Relaxed structures from a DFT study of B on C's site next to a vacancy of C in SiC (P63mc)

They can include metastable forms and reference structures, such as a clean host or a free molecule. Learned potentials proposed many of the starting structures, and made any amorphous part.

A periodic cell (BC78Si80, charge -1), relaxed in HSE06:
159
Lattice="-6.1558 10.6622 0 7.6948 -2.6655 -10.0772 -12.3116 -5.3311 0" pbc="T T T"
Si -3.083 -5.347 -10.073
Si 0.001 -5.331 -10.076
Si -3.067 0.01 -10.076
Si 6.159 -0.018 -10.071
Si -4.609 2.672 -10.074
Si -1.518 2.692 -10.069
Si 4.64 -2.686 -10.045
Si 0.209 5.232 -10.011
Si -3.054 5.331 -10.049
C -3.103 -5.352 -8.185
C -6.175 -5.324 -8.182
C -7.679 -2.678 -8.193
C -4.614 -2.66 -8.187
C -1.561 -2.662 -8.19
C 1.486 -2.643 -8.19
C 4.529 -2.646 -8.168
C -9.152 -0.03 -8.225
C -6.132 -0.001 -8.19
C -3.06 0.036 -8.187
C -0.013 0.024 -8.195
C 3.071 0.001 -8.189
B -10.879 2.51 -8.178
C 1.56 2.633 -8.223
C -7.679 2.658 -8.19
C -4.608 2.677 -8.185
C -1.494 2.792 -8.177
C -6.182 5.334 -8.186
C -3.141 5.365 -8.172
Si 1.547 4.463 -7.796
Si -6.151 -3.561 -7.556
Si -3.092 -3.57 -7.56
Si -0.03 -3.55 -7.56
Si -7.666 -0.909 -7.567
Si -4.599 -0.877 -7.557
Si -1.542 -0.878 -7.562
Si 1.522 -0.868 -7.563
Si -9.226 1.739 -7.562
Si -6.148 1.778 -7.56
Si -3.049 1.834 -7.554
Si 0.002 1.815 -7.572
Si 3.089 1.777 -7.568
Si -7.718 4.43 -7.561
Si -4.643 4.451 -7.552
Si -3.145 7.139 -7.554
Si -4.666 -6.278 -7.55
Si 4.604 -0.885 -7.548
Si -1.547 4.652 -7.474
Si -0.216 6.986 -7.461
C -10.829 -0.849 -5.784
C -7.706 -6.209 -5.652
C -6.154 -3.55 -5.654
C -3.084 -3.557 -5.663
C -9.24 -3.539 -5.674
C -7.699 -0.892 -5.672
C -4.617 -0.889 -5.66
C -1.542 -0.887 -5.667
C 1.531 -0.879 -5.669
C -9.225 1.77 -5.652
C -6.156 1.775 -5.663
C -3.077 1.778 -5.659
C -0.011 1.789 -5.679
C -7.706 4.438 -5.663
C -4.631 4.442 -5.658
C -6.167 7.108 -5.665
C -3.098 7.114 -5.66
C -12.363 1.786 -5.585
C -10.786 4.45 -5.643
C -1.575 4.45 -5.606
Si -9.258 0.001 -5.083
Si -10.783 2.662 -5.053
Si 1.522 2.698 -5.092
Si -6.159 -5.329 -5.03
Si -7.697 -2.662 -5.041
Si -4.612 -2.664 -5.027
Si -1.548 -2.666 -5.044
Si -6.162 -0.001 -5.042
Si -3.079 -0.005 -5.033
Si -0.006 0.012 -5.049
Si 3.07 0.014 -5.044
Si -7.701 2.659 -5.04
Si -4.619 2.663 -5.039
Si -1.547 2.672 -5.033
Si -9.247 5.326 -5.04
Si -6.168 5.327 -5.043
Si -3.103 5.339 -5.02
Si -0.024 5.34 -5.027
Si -4.627 8.002 -5.047
Si -1.566 8.01 -5.012
C -9.235 -5.324 -3.158
C -10.776 -2.65 -3.185
C -9.247 -0.01 -3.174
C -6.157 -0.004 -3.151
C -0.002 0.004 -3.167
C -4.61 2.654 -3.152
C -9.233 5.332 -3.151
C -6.15 5.322 -3.158
C -7.685 7.987 -3.159
C -4.606 7.994 -3.168
C -7.692 -2.664 -3.149
C -4.6 -2.662 -3.125
C -12.308 -0.006 -3.139
C -3.075 -0.02 -3.136
C -13.858 2.673 -3.132
C -10.77 2.665 -3.148
C -7.695 2.664 -3.15
C -1.537 2.662 -3.149
C -12.312 5.335 -3.14
C -3.081 5.331 -3.139
Si -6.14 8.879 -2.552
Si -10.774 -4.433 -2.537
Si -7.695 -4.44 -2.516
Si -12.311 -1.78 -2.517
Si -9.239 -1.777 -2.528
Si -6.15 -1.778 -2.511
Si -3.04 -1.798 -2.47
Si -13.849 0.89 -2.516
Si -10.772 0.889 -2.521
Si -7.704 0.883 -2.533
Si -4.612 0.875 -2.513
Si -1.543 0.886 -2.519
Si -6.15 3.541 -2.527
Si -3.074 3.548 -2.517
Si -15.388 3.563 -2.521
Si -12.307 3.555 -2.517
Si -9.233 3.557 -2.517
Si -10.768 6.22 -2.509
Si -7.686 6.209 -2.532
Si -4.615 6.219 -2.522
C -7.662 6.175 -0.655
C -6.089 8.868 -0.697
C -10.768 -4.441 -0.649
C -12.31 -1.783 -0.621
C -9.236 -1.779 -0.628
C -6.14 -1.778 -0.617
C -13.842 0.887 -0.623
C -10.77 0.894 -0.623
C -7.703 0.885 -0.634
C -4.606 0.861 -0.62
C -1.547 0.882 -0.644
C -6.139 3.521 -0.639
C -3.071 3.543 -0.625
C -15.358 3.561 -0.636
C -12.298 3.559 -0.622
C -9.226 3.569 -0.616
C -13.845 6.222 -0.622
C -10.762 6.226 -0.615
C -4.602 6.21 -0.633
C -9.141 8.833 -0.52
Si -15.378 -0.01 -0.003
Si -12.307 -0.004 0
Si -9.239 -0.003 -0.002
Si -6.162 0 -0.001
Si -4.604 2.644 -0.001
Si -16.882 2.669 -0.025
Si -13.833 2.668 -0.002
Si -7.693 2.665 -0.007
Si -15.391 5.334 0
Si -6.133 5.291 -0.026
Si -6.16 10.631 -0.025

A periodic cell (BC78Si80, net moment 1 μB), relaxed in HSE06:
159
Lattice="-6.1558 10.6622 0 7.6948 -2.6655 -10.0772 -12.3116 -5.3311 0" pbc="T T T"
Si -3.081 -5.342 -10.075
Si 4.631 -2.668 -10.067
Si 6.157 -0.009 -10.075
Si -3.071 5.328 -10.068
C -6.173 -5.318 -8.185
C -3.088 -5.338 -8.186
C -7.688 -2.672 -8.192
C -4.616 -2.662 -8.189
C -1.552 -2.662 -8.19
C 1.506 -2.654 -8.19
C 4.552 -2.66 -8.181
C -9.189 -0.021 -8.21
C -6.145 0 -8.19
C -3.068 0.02 -8.189
C -0.009 0.013 -8.193
C 3.07 0.001 -8.191
B -10.823 2.568 -8.193
C -7.67 2.66 -8.188
C -4.606 2.672 -8.187
C -1.51 2.734 -8.186
C 1.542 2.651 -8.21
C -6.167 5.333 -8.188
C -3.105 5.352 -8.184
Si 1.586 4.43 -7.65
Si -6.155 -3.556 -7.557
Si -3.086 -3.563 -7.56
Si -0.02 -3.552 -7.56
Si -7.675 -0.906 -7.561
Si -4.609 -0.884 -7.558
Si -1.542 -0.884 -7.561
Si 1.527 -0.879 -7.561
Si 4.61 -0.878 -7.55
Si -6.146 1.778 -7.559
Si -3.066 1.804 -7.554
Si -0.001 1.79 -7.563
Si 3.089 1.776 -7.561
Si -7.708 4.433 -7.559
Si -4.633 4.443 -7.553
Si -3.125 7.126 -7.553
Si -4.648 -6.24 -7.546
Si -9.209 1.755 -7.548
Si -1.571 4.524 -7.503
Si -0.117 7.118 -7.476
C -7.701 -6.215 -5.657
C -6.157 -3.552 -5.658
C -3.083 -3.555 -5.664
C -9.239 -3.545 -5.67
C -10.805 -0.863 -5.73
C -7.698 -0.891 -5.667
C -4.618 -0.889 -5.663
C -1.542 -0.888 -5.667
C 1.534 -0.884 -5.668
C -6.153 1.776 -5.662
C -3.076 1.778 -5.661
C -0.006 1.783 -5.674
C -7.702 4.439 -5.661
C -4.624 4.442 -5.661
C -6.164 7.108 -5.665
C -3.092 7.111 -5.662
C -12.351 1.777 -5.608
C -9.22 1.769 -5.644
C -1.557 4.446 -5.634
C -10.781 4.453 -5.642
Si -9.238 0.005 -5.055
Si 1.528 2.678 -5.066
Si -6.157 -5.328 -5.03
Si -7.696 -2.664 -5.038
Si -4.616 -2.665 -5.035
Si -1.547 -2.667 -5.048
Si -6.158 0 -5.041
Si -3.08 -0.005 -5.039
Si -0.004 0.004 -5.047
Si 3.073 0.006 -5.043
Si -10.77 2.667 -5.048
Si -7.694 2.662 -5.035
Si -4.618 2.664 -5.038
Si -1.543 2.663 -5.035
Si -9.242 5.33 -5.039
Si -6.165 5.329 -5.043
Si -3.097 5.339 -5.028
Si -0.016 5.336 -5.025
Si -4.626 8 -5.045
Si -1.565 8.007 -5.016
C -9.233 -5.327 -3.158
C -10.775 -2.654 -3.174
C -9.242 -0.007 -3.16
C -6.158 -0.002 -3.151
C -0.002 0.003 -3.163
C -4.613 2.66 -3.151
C -1.538 2.666 -3.154
C -6.152 5.326 -3.154
C -7.692 7.99 -3.159
C -4.61 7.995 -3.163
C -7.694 -2.665 -3.149
C -4.609 -2.664 -3.136
C -12.31 -0.004 -3.143
C -3.079 -0.011 -3.146
C -13.857 2.67 -3.137
C -10.772 2.664 -3.15
C -7.693 2.665 -3.146
C -12.314 5.334 -3.142
C -9.233 5.331 -3.148
C -3.079 5.331 -3.146
Si -6.147 8.881 -2.552
Si -10.77 -4.435 -2.535
Si -7.696 -4.441 -2.516
Si -12.311 -1.78 -2.517
Si -9.236 -1.778 -2.522
Si -6.155 -1.777 -2.516
Si -3.06 -1.787 -2.505
Si -13.851 0.889 -2.516
Si -10.772 0.889 -2.519
Si -7.7 0.885 -2.526
Si -4.617 0.882 -2.517
Si -1.545 0.89 -2.527
Si -6.152 3.547 -2.523
Si -15.39 3.561 -2.519
Si -12.31 3.555 -2.518
Si -9.234 3.555 -2.519
Si -3.076 3.551 -2.519
Si -10.772 6.219 -2.515
Si -7.691 6.212 -2.536
Si -4.615 6.22 -2.523
C -10.764 -4.439 -0.653
C -6.117 8.872 -0.675
C -12.311 -1.781 -0.623
C -9.235 -1.779 -0.626
C -6.147 -1.778 -0.621
C -13.847 0.887 -0.624
C -10.772 0.891 -0.624
C -7.7 0.887 -0.629
C -4.613 0.873 -0.623
C -1.55 0.89 -0.65
C -6.148 3.538 -0.631
C -3.075 3.549 -0.626
C -15.376 3.558 -0.63
C -12.305 3.557 -0.623
C -9.231 3.562 -0.62
C -13.848 6.22 -0.623
C -10.767 6.223 -0.62
C -7.679 6.192 -0.637
C -4.608 6.214 -0.631
C -9.184 8.858 -0.566
Si -7.696 -2.666 0
Si -15.382 -0.006 -0.003
Si -12.309 -0.003 0
Si -9.238 -0.003 -0.002
Si -6.161 0 -0.001
Si -0.002 -0.007 -0.036
Si -16.903 2.665 -0.017
Si -13.843 2.667 -0.002
Si -10.769 2.67 -0.001
Si -7.695 2.665 -0.005
Si -4.609 2.655 -0.003
Si -15.392 5.334 0.001
Si -12.31 5.333 0
Si -9.229 5.341 0
Si -6.138 5.31 -0.019
Si -7.591 7.95 -0.044

A periodic cell (BC78Si80, charge +1), relaxed in HSE06:
159
Lattice="-6.1558 10.6622 0 7.6948 -2.6655 -10.0772 -12.3116 -5.3311 0" pbc="T T T"
Si 3.073 5.333 -10.075
C -6.17 -5.297 -8.187
C -7.695 -2.664 -8.188
C -4.618 -2.686 -8.193
C -1.541 -2.683 -8.196
C 1.528 -2.666 -8.19
C 4.589 -2.663 -8.188
C -9.216 -0.021 -8.186
C -6.153 -0.004 -8.188
C -3.077 -0.005 -8.19
C -0.002 -0.005 -8.191
C 3.074 0.004 -8.189
B -10.732 2.682 -8.206
C -7.673 2.669 -8.192
C -4.604 2.664 -8.189
C -1.538 2.662 -8.19
C 1.538 2.667 -8.188
C -6.161 5.339 -8.195
C -3.082 5.332 -8.19
C -0.007 5.326 -8.188
Si 0.006 -3.549 -7.553
Si -7.695 -0.896 -7.556
Si -4.611 -0.884 -7.553
Si -1.541 -0.883 -7.555
Si 1.537 -0.889 -7.559
Si 4.596 -0.896 -7.551
Si -6.129 1.774 -7.551
Si -3.068 1.776 -7.557
Si 0.001 1.778 -7.56
Si 3.075 1.781 -7.558
Si -4.602 4.434 -7.553
Si -1.537 4.44 -7.559
Si 1.54 4.45 -7.559
Si -3.088 7.11 -7.558
Si -4.762 -6.265 -7.48
Si -6.175 -3.542 -7.548
Si -3.076 -3.503 -7.536
Si -9.204 1.75 -7.533
Si -7.605 4.394 -7.524
Si -0.025 7.112 -7.541
C -7.695 -6.22 -5.659
C -9.235 -3.553 -5.662
C -6.162 -3.55 -5.658
C -3.079 -3.563 -5.67
C -10.774 -0.884 -5.661
C -7.694 -0.89 -5.66
C -4.617 -0.892 -5.666
C -1.54 -0.892 -5.667
C 1.538 -0.889 -5.666
C -6.151 1.777 -5.661
C -3.077 1.775 -5.663
C -0.001 1.777 -5.666
C -7.705 4.445 -5.667
C -4.619 4.442 -5.663
C -1.542 4.442 -5.665
C -6.156 7.108 -5.666
C -3.08 7.108 -5.664
C -12.326 1.771 -5.639
C -9.216 1.765 -5.634
C -10.781 4.467 -5.632
Si 1.537 2.67 -5.051
Si -6.174 -5.317 -5.018
Si -7.701 -2.662 -5.038
Si -4.628 -2.663 -5.036
Si -1.531 -2.664 -5.039
Si -9.231 -0.006 -5.032
Si -6.157 -0.002 -5.038
Si -3.079 -0.001 -5.041
Si 0.001 0.001 -5.044
Si 3.076 0 -5.043
Si -10.771 2.65 -5.043
Si -7.693 2.648 -5.026
Si -4.613 2.664 -5.035
Si -1.539 2.667 -5.045
Si -9.239 5.334 -5.023
Si -6.148 5.339 -5.034
Si -3.076 5.333 -5.039
Si -0.005 5.329 -5.036
Si -4.612 7.998 -5.04
Si -1.543 7.993 -5.029
C -9.231 -5.334 -3.154
C -10.773 -2.663 -3.155
C -4.615 -2.668 -3.152
C -6.155 0 -3.15
C -3.082 -0.002 -3.158
C -0.002 -0.001 -3.155
C -10.772 2.667 -3.15
C -1.54 2.668 -3.155
C -6.158 5.331 -3.152
C -7.7 7.993 -3.16
C -4.615 7.995 -3.157
C -7.695 -2.667 -3.146
C -12.313 -0.003 -3.141
C -9.233 -0.002 -3.14
C -13.854 2.666 -3.142
C -7.69 2.67 -3.144
C -4.615 2.666 -3.149
C -12.315 5.333 -3.139
C -9.232 5.331 -3.147
C -3.078 5.331 -3.15
Si -10.769 -4.446 -2.55
Si -7.696 -4.444 -2.516
Si -12.316 -1.778 -2.538
Si -9.23 -1.776 -2.538
Si -6.154 -1.776 -2.52
Si -3.077 -1.776 -2.52
Si -13.854 0.889 -2.517
Si -10.774 0.89 -2.52
Si -7.692 0.889 -2.519
Si -4.616 0.889 -2.519
Si -1.548 0.89 -2.533
Si -15.393 3.552 -2.517
Si -12.313 3.552 -2.517
Si -9.233 3.552 -2.517
Si -6.152 3.556 -2.515
Si -3.078 3.556 -2.519
Si -10.773 6.22 -2.515
Si -7.693 6.221 -2.515
Si -4.616 6.221 -2.519
Si -6.156 8.876 -2.531
C -1.554 0.895 -0.654
C -6.155 8.873 -0.654
C -10.757 -4.443 -0.643
C -12.313 -1.78 -0.606
C -9.225 -1.774 -0.614
C -6.155 -1.777 -0.625
C -13.85 0.886 -0.621
C -10.774 0.888 -0.623
C -7.695 0.888 -0.624
C -4.62 0.889 -0.626
C -15.391 3.555 -0.621
C -12.311 3.553 -0.622
C -9.233 3.554 -0.624
C -6.154 3.556 -0.623
C -3.075 3.555 -0.623
C -13.847 6.218 -0.622
C -10.77 6.22 -0.624
C -7.694 6.221 -0.624
C -4.615 6.22 -0.625
C -9.233 8.886 -0.626
Si -10.764 -2.672 -0.17
Si -7.681 -2.674 -0.009
Si -12.312 0.009 -0.005
Si -9.234 0.013 -0.008
Si -6.155 0.001 -0.001
Si -3.08 0.001 -0.001
Si -0.014 -0.006 -0.043
Si -13.851 2.666 -0.001
Si -10.771 2.669 -0.002
Si -7.693 2.668 -0.002
Si -4.617 2.665 -0.002
Si -1.551 2.65 -0.003
Si -15.38 5.326 -0.005
Si -12.304 5.329 -0.002
Si -9.23 5.332 0
Si -6.155 5.334 0.001
Si -3.081 5.331 0.001
Si -10.768 7.997 -0.002
Si -7.69 8.001 -0.001

A periodic cell (BC78Si80, charge +1), relaxed in HSE06:
159
Lattice="-6.1558 10.6622 0 7.6948 -2.6655 -10.0772 -12.3116 -5.3311 0" pbc="T T T"
Si -7.699 2.668 -10.074
C -6.17 -5.312 -8.189
C -3.073 -5.326 -8.188
C -7.695 -2.667 -8.191
C -4.618 -2.665 -8.19
C -1.542 -2.663 -8.19
C 1.524 -2.666 -8.19
C 4.575 -2.671 -8.191
C -9.232 -0.019 -8.196
C -6.158 -0.001 -8.19
C -3.076 0.004 -8.191
C -0.003 0.001 -8.193
C 3.069 0.001 -8.193
B -10.768 2.62 -8.208
C -7.663 2.659 -8.186
C -4.602 2.666 -8.191
C -1.521 2.674 -8.198
C 1.528 2.667 -8.199
C -6.151 5.33 -8.189
C -3.062 5.341 -8.196
Si -6.158 -3.551 -7.559
Si -3.079 -3.556 -7.562
Si -0.01 -3.556 -7.56
Si -7.684 -0.905 -7.554
Si -4.618 -0.891 -7.56
Si -1.541 -0.891 -7.561
Si 1.532 -0.89 -7.56
Si 4.614 -0.869 -7.552
Si -6.143 1.778 -7.558
Si -3.08 1.776 -7.556
Si 0.001 1.766 -7.557
Si 3.091 1.774 -7.555
Si -7.697 4.435 -7.558
Si -4.62 4.435 -7.555
Si -3.104 7.117 -7.552
Si -4.631 -6.204 -7.543
Si -9.195 1.765 -7.535
Si -1.581 4.414 -7.539
Si 1.623 4.392 -7.527
Si -0.036 7.255 -7.483
C -7.696 -6.219 -5.662
C -9.236 -3.551 -5.666
C -6.159 -3.553 -5.662
C -3.081 -3.554 -5.665
C -10.782 -0.879 -5.671
C -7.696 -0.891 -5.663
C -4.619 -0.89 -5.666
C -1.541 -0.889 -5.667
C 1.537 -0.889 -5.667
C -6.149 1.776 -5.662
C -3.074 1.778 -5.666
C 0 1.776 -5.669
C -7.696 4.44 -5.661
C -4.615 4.442 -5.664
C -1.533 4.447 -5.673
C -6.16 7.107 -5.665
C -3.087 7.11 -5.663
C -12.339 1.772 -5.634
C -9.214 1.768 -5.636
C -10.775 4.456 -5.642
Si -1.545 -2.668 -5.053
Si -6.155 -5.327 -5.03
Si -7.694 -2.666 -5.035
Si -4.619 -2.667 -5.044
Si -12.318 0.003 -5.025
Si -9.22 0.008 -5.028
Si -6.154 0 -5.04
Si -3.081 -0.004 -5.047
Si -0.002 -0.005 -5.045
Si 3.076 -0.001 -5.041
Si -10.759 2.67 -5.044
Si -7.686 2.664 -5.031
Si -4.615 2.664 -5.038
Si -1.536 2.657 -5.042
Si 1.535 2.657 -5.04
Si -9.235 5.333 -5.039
Si -6.16 5.329 -5.045
Si -3.087 5.338 -5.04
Si -4.625 7.998 -5.044
Si -1.563 8.005 -5.02
C -9.232 -5.332 -3.158
C -10.774 -2.66 -3.161
C -6.158 -0.002 -3.151
C -3.083 -0.001 -3.158
C -0.002 0.001 -3.157
C -10.775 2.663 -3.152
C -4.616 2.665 -3.151
C -1.539 2.671 -3.162
C -6.153 5.329 -3.151
C -3.075 5.33 -3.155
C -7.699 7.994 -3.158
C -4.615 7.995 -3.157
C -7.697 -2.667 -3.149
C -4.619 -2.666 -3.148
C -12.312 -0.002 -3.149
C -9.237 -0.006 -3.146
C -13.857 2.668 -3.141
C -7.691 2.666 -3.143
C -12.315 5.332 -3.144
C -9.233 5.33 -3.145
Si -6.154 8.881 -2.552
Si -10.766 -4.439 -2.532
Si -7.697 -4.443 -2.516
Si -12.312 -1.779 -2.518
Si -9.235 -1.78 -2.516
Si -6.16 -1.777 -2.52
Si -3.083 -1.775 -2.543
Si -13.852 0.889 -2.516
Si -10.772 0.889 -2.517
Si -7.696 0.887 -2.519
Si -4.621 0.888 -2.522
Si -1.547 0.894 -2.536
Si -9.234 3.55 -2.522
Si -15.393 3.559 -2.517
Si -12.312 3.555 -2.518
Si -6.155 3.551 -2.52
Si -3.078 3.553 -2.522
Si -10.776 6.217 -2.522
Si -7.695 6.212 -2.543
Si -4.614 6.219 -2.526
C -10.762 -4.439 -0.655
C -1.554 0.897 -0.657
C -12.312 -1.78 -0.626
C -9.235 -1.779 -0.623
C -6.155 -1.778 -0.624
C -13.851 0.887 -0.625
C -10.774 0.888 -0.625
C -7.697 0.887 -0.625
C -4.62 0.885 -0.625
C -15.394 3.554 -0.623
C -12.313 3.553 -0.624
C -9.235 3.553 -0.625
C -6.156 3.553 -0.624
C -3.079 3.554 -0.629
C -13.851 6.218 -0.623
C -10.772 6.219 -0.625
C -7.694 6.208 -0.619
C -4.614 6.217 -0.63
C -9.235 8.887 -0.611
C -6.15 8.871 -0.647
Si -7.688 7.991 -0.175
Si -10.774 -2.673 0
Si -7.698 -2.669 -0.001
Si -12.312 -0.003 -0.001
Si -9.237 -0.003 -0.002
Si -6.161 -0.001 -0.002
Si -3.073 0.017 -0.006
Si -0.003 0.014 -0.045
Si -13.852 2.665 -0.002
Si -10.776 2.663 -0.003
Si -7.697 2.662 -0.004
Si -4.615 2.664 -0.006
Si -1.539 2.665 -0.002
Si -12.316 5.329 -0.003
Si -9.245 5.323 -0.011
Si -6.141 5.323 -0.013
Si -3.073 5.327 -0.004
Si -10.783 7.99 -0.007
Si -4.61 7.99 -0.008

A periodic cell (BC78Si80, net moment 1 μB), relaxed in HSE06:
159
Lattice="-6.1558 10.6622 0 7.6948 -2.6655 -10.0772 -12.3116 -5.3311 0" pbc="T T T"
Si -3.081 -5.343 -10.075
Si 4.631 -2.669 -10.067
Si 6.157 -0.01 -10.075
Si -3.071 5.327 -10.068
C -6.173 -5.319 -8.186
C -3.088 -5.339 -8.187
C -7.688 -2.673 -8.192
C -4.616 -2.663 -8.189
C -1.552 -2.663 -8.19
C 1.506 -2.655 -8.19
C 4.552 -2.661 -8.181
C -9.19 -0.022 -8.21
C -6.145 -0.001 -8.19
C -3.068 0.02 -8.189
C -0.009 0.012 -8.194
C 3.07 0 -8.191
B -10.823 2.567 -8.193
C -7.671 2.659 -8.189
C -4.606 2.671 -8.188
C -1.51 2.733 -8.186
C 1.542 2.65 -8.211
C -6.167 5.332 -8.188
C -3.105 5.352 -8.185
Si 1.587 4.428 -7.651
Si -6.155 -3.556 -7.558
Si -3.086 -3.563 -7.561
Si -0.02 -3.553 -7.561
Si -7.675 -0.907 -7.561
Si -4.609 -0.885 -7.559
Si -1.542 -0.885 -7.562
Si 1.527 -0.88 -7.561
Si 4.61 -0.879 -7.551
Si -6.146 1.777 -7.559
Si -3.066 1.803 -7.555
Si -0.001 1.789 -7.564
Si 3.089 1.775 -7.562
Si -7.708 4.432 -7.56
Si -4.633 4.442 -7.554
Si -3.125 7.125 -7.554
Si -4.648 -6.241 -7.547
Si -9.209 1.754 -7.548
Si -1.571 4.524 -7.504
Si -0.118 7.116 -7.476
C -7.701 -6.215 -5.658
C -6.157 -3.552 -5.658
C -3.083 -3.556 -5.665
C -9.239 -3.546 -5.671
C -10.805 -0.864 -5.731
C -7.698 -0.892 -5.668
C -4.618 -0.89 -5.663
C -1.542 -0.889 -5.668
C 1.534 -0.884 -5.668
C -6.153 1.775 -5.663
C -3.076 1.777 -5.662
C -0.006 1.782 -5.674
C -7.702 4.438 -5.662
C -4.624 4.441 -5.662
C -6.164 7.107 -5.666
C -3.092 7.111 -5.662
C -12.35 1.776 -5.609
C -9.22 1.769 -5.645
C -1.557 4.446 -5.634
C -10.781 4.452 -5.643
Si -9.238 0.004 -5.056
Si 1.528 2.677 -5.067
Si -6.157 -5.329 -5.03
Si -7.696 -2.665 -5.038
Si -4.616 -2.666 -5.036
Si -1.546 -2.668 -5.049
Si -6.158 -0.001 -5.041
Si -3.08 -0.006 -5.04
Si -0.004 0.003 -5.047
Si 3.073 0.005 -5.043
Si -10.77 2.666 -5.049
Si -7.694 2.661 -5.035
Si -4.618 2.663 -5.039
Si -1.543 2.662 -5.036
Si -9.241 5.329 -5.04
Si -6.165 5.328 -5.044
Si -3.096 5.338 -5.029
Si -0.016 5.335 -5.026
Si -4.626 7.999 -5.046
Si -1.565 8.006 -5.017
C -9.233 -5.328 -3.159
C -10.775 -2.655 -3.174
C -9.242 -0.008 -3.161
C -6.158 -0.003 -3.151
C -0.002 0.002 -3.163
C -10.772 2.664 -3.15
C -4.613 2.659 -3.151
C -1.538 2.665 -3.155
C -6.152 5.325 -3.154
C -7.692 7.99 -3.16
C -4.61 7.994 -3.163
C -7.694 -2.666 -3.149
C -4.609 -2.665 -3.137
C -12.31 -0.005 -3.144
C -3.079 -0.012 -3.147
C -13.857 2.669 -3.138
C -7.693 2.665 -3.146
C -12.314 5.333 -3.142
C -9.233 5.331 -3.148
C -3.079 5.33 -3.146
Si -6.147 8.88 -2.552
Si -10.77 -4.436 -2.536
Si -7.696 -4.442 -2.517
Si -12.311 -1.781 -2.517
Si -9.236 -1.779 -2.522
Si -6.155 -1.778 -2.517
Si -3.06 -1.788 -2.506
Si -13.851 0.889 -2.516
Si -10.772 0.888 -2.519
Si -7.7 0.885 -2.526
Si -4.617 0.881 -2.518
Si -1.545 0.889 -2.527
Si -6.152 3.546 -2.523
Si -3.076 3.55 -2.519
Si -15.39 3.56 -2.519
Si -12.31 3.554 -2.518
Si -9.234 3.554 -2.519
Si -10.772 6.218 -2.516
Si -7.691 6.211 -2.536
Si -4.615 6.219 -2.524
C -10.764 -4.439 -0.653
C -1.55 0.889 -0.65
C -6.117 8.871 -0.676
C -12.311 -1.782 -0.624
C -9.235 -1.779 -0.626
C -6.147 -1.779 -0.621
C -13.847 0.887 -0.624
C -10.772 0.89 -0.624
C -7.7 0.886 -0.63
C -4.613 0.872 -0.623
C -6.148 3.537 -0.631
C -3.075 3.548 -0.627
C -15.376 3.557 -0.63
C -12.306 3.556 -0.623
C -9.231 3.561 -0.62
C -13.848 6.22 -0.623
C -10.767 6.222 -0.62
C -7.679 6.191 -0.638
C -4.608 6.213 -0.631
C -9.184 8.857 -0.566
Si -7.696 -2.667 0
Si -12.309 -0.004 -0.001
Si -9.238 -0.003 -0.002
Si -6.161 -0.001 -0.002
Si -0.002 -0.008 -0.036
Si -16.903 2.664 -0.017
Si -13.843 2.666 -0.003
Si -10.769 2.669 -0.001
Si -7.695 2.664 -0.006
Si -4.609 2.654 -0.004
Si -15.392 5.333 0
Si -12.31 5.332 0
Si -9.229 5.34 -0.001
Si -6.138 5.309 -0.02
Si -3.071 5.324 -0.004
Si -7.591 7.949 -0.045
